Simulation summary

We ran scalar-relativistic LDA on an isolated neutral H–Sr atom pair (lowest electronic state found, relative to the separate atoms) (remark: not checked against measurements) and found that its two-body interaction energy at 0.05 Å separation is 7320.5 eV, its two-body interaction energy at 0.07 Å separation is 4588.2 eV, its two-body interaction energy at 0.1 Å separation is 2695.0 eV, its two-body interaction energy at 0.125 Å separation is 1878.8 eV, its two-body interaction energy at 0.15 Å separation is 1367.1 eV and its two-body interaction energy at 0.2 Å separation is 790.1 eV.

We ran scalar-relativistic MP2 on an isolated neutral Zn–Bi atom pair (lowest electronic state found, relative to the separate atoms) (remark: not checked against measurements) and found that its two-body interaction energy at 0.8 Å separation is 547.3 eV, its two-body interaction energy at 0.9 Å separation is 338.1 eV and its two-body interaction energy at 1 Å separation is 210.2 eV.

When an isolated pair of neutral P and Ar atoms (lowest electronic state found, relative to the separate atoms) is calculated with scalar-relativistic PBE0 (remark: not checked against measurements), the two-body interaction energy at 0.45 Å separation is 902.6 eV, the two-body interaction energy at 0.5 Å separation is 673.4 eV, the two-body interaction energy at 0.6 Å separation is 404.4 eV, the two-body interaction energy at 0.7 Å separation is 263.6 eV, the two-body interaction energy at 0.8 Å separation is 180.8 eV and the two-body interaction energy at 0.9 Å separation is 124.2 eV.

We ran scalar-relativistic ωB97M-V on an isolated neutral Ta–Os atom pair (lowest electronic state found, relative to the separate atoms) (remark: not checked against measurements) and found that its two-body interaction energy at 0.45 Å separation is 7328.8 eV, its two-body interaction energy at 0.5 Å separation is 5149.7 eV, its two-body interaction energy at 0.6 Å separation is 2599.1 eV, its two-body interaction energy at 0.7 Å separation is 1402.6 eV, its two-body interaction energy at 0.8 Å separation is 791.5 eV and its two-body interaction energy at 0.9 Å separation is 457.6 eV.